Calculated properties

formula & case & theory & d(Co-O) of the new bond, product [Å] \\
\hline
hydroxylated monoclinic HfO2(-111), with 2.3 terminal OH and 2.3 bridging OH per nm² & reaction O-Co(C5H5)* + H2O → O-Co(OH)* + CpH (co-reactant's ligand exchange; following O-H* + CoCp2 → O-Co(C5H5)* + CpH; the grafted Co is bonded to two O of the surface), 1.31 nm² cell & r2SCAN+rVV10 & 1.88 \\